DFT results

La₂Co₂Si (space group R3̄m) was studied in r2SCAN, where its electronic density of states near the Fermi level (within about 0.2 eV) equals 1.021 states/eV per atom.
Within DD-PBE0, Be₂C₃ (space group Pnnm) is found to have a calculated band gap Eg of 1.87 eV.
Within r2SCAN, Cr₂FeGaN (space group P4/mmm) (remark: doubtful) is found to have a volume per atom of 11.9 Å^3/atom.
Cd2SeTe (space group P3m1) was studied in PET-OMAD-S (machine-learned potential), where its volume per atom equals 31.1 Å^3/atom.
Ta₅Ir₄Pd (space group P4/mmm) was studied in r2SCAN, where its calculated band gap Eg equals 0.00 eV.
Within r2SCAN, Ir4Sb4TeS3 (space group R3) (on the lattice of Ir4Bi4TeS3) is found to have a CBM effective mass of 0.65 m_e.
KMnSb (space group P4/nmm) was studied in SCAN, where its total magnetic moment per atom equals 0.00 μB/atom.
La₃Y₂AlO₉ (space group P3m1) was studied in r2SCAN, where its E_form equals -3.48 eV atom⁻¹.
C₄H₇I₂NS₂ (space group Cc) (at p = 2.5 GPa) was studied in r2SCAN+D3(BJ) (remark: doubtful), where its directionally averaged hole effective mass (harmonic mean) equals 2.308 m_e.
ordered Sn₀.₅Si₃.₅C (space group Cm) was studied in rVV10, where its calculated band gap Eg equals 0.00 eV.
GaTaO₄ (space group P1) was studied in PET-MAD-S 1.6+D3(BJ) (machine-learned potential), where its lowest zone-centre optic mode frequency (negative when imaginary) equals 73.98 cm^-1.
Within r2SCAN, Ti₂NbCo₆Ni₃ (space group R3m) (-0.5% (112̄0) biaxial strain) is found to have an electronic density of states near the Fermi level (within about 0.4 eV) of 0.931 states/eV per atom, an elastic strain energy of 0.775 meV atom⁻¹ and a mean biaxial stress (tension positive) of -2.226 GPa.
C₁₂H₁₀Cl₂ZnN₂O₄ (space group P1̄) (uniaxial [100] strain of -1.5%) was studied in HSE06+D3, where its calculated band gap Eg equals 3.52 eV.
87R-SiC (space group R3m) (+1.2% biaxial strain in the (11-20) plane) was studied in r2SCAN, where its elastic strain energy equals 5.258 meV atom⁻¹ and its mean biaxial stress (tension positive) equals 6.683 GPa.
Co₅Pd (space group P3̄m1) was studied in N12, where its E_form equals 0.09 eV atom⁻¹.
Within SevenNet-l3i5 (machine-learned potential), Hf3Co4Ge4 (space group Immm) is found to have a volume per atom of 14.9 Å^3/atom.
Within LDA, ordered Sn₀.₂₅Ge₀.₇₅P (space group Pm) (remark: doubtful: it includes the strain energy of another functional's geometry) is found to have a total energy with respect to the C2/m-ordered phase of 4.036 meV atom⁻¹.
Within HSEsol, Pb₃ZnS₄ (space group Pmm2) is found to have a calculated minimum direct band gap of 0.984 eV.
Ni2Se3 (space group Cmcm) was studied in r2SCAN (remark: doubtful: it includes the strain energy of another functional's geometry), where its E_form equals -0.27 eV atom⁻¹.
Hf₂W₂N₃ (space group Imm2) (-3% (010) biaxial strain) was studied in LDA, where its electronic density of states near the Fermi level (within about 0.2 eV) equals 0.439 states/eV per atom.
ordered W₀.₇₅Mo₀.₂₅O₃ (space group Pmmm) was studied in vdW-DF, where its volume per atom equals 14.2 Å^3/atom.
Within MACE-MPA-0 (machine-learned potential), Sc₂Pd₃Ag (space group P4mm) (-1% (001) biaxial strain) is found to have an elastic strain energy of 1.470 meV atom⁻¹ and a mean biaxial stress (tension positive) of -1.335 GPa.
CaPb2S3 (space group I4/mmm) was studied in PBEsol, where its E_form equals -1.09 eV atom⁻¹.
FeCu₄Ni₄ (space group I4/mmm) was studied in PBEsol, where its total magnetic moment per atom equals 0.50 μB/atom.